Calculated properties

## Lu3TeSe2H3 in R32
PBEsol+D3(BJ) results
reciprocal of the direction-averaged inverse hole effective mass: 0.138 mₑ
ΔE_mix vs. P6̄m2 LuTeH and P6̄m2 LuSeH: 26.18 meV/atom

## ScPbIO6 in P312
DFT (r2SCAN) results
reciprocal of the direction-averaged inverse hole effective mass: 0.684 mₑ